SevenNet-0 (machine-learned potential) run on Mo1 Se10 Ta3 V1 [R3m], neutral missing Se atom (Va(Se)) (site 2 of 10), 45-atom supercell, elemental reference states (remark: doubtful: it includes the strain energy of another functional's geometry) finished: formation energy = 1.0 eV
PET-OMat-S (machine-learned potential) run on Al1 Ge3 Ni4 Sr2 [P-4m2], neutral Al-on-Ni antisite (AlNi) (site 2 of 3), 30-atom supercell, elemental reference states finished: formation energy = 0.1 eV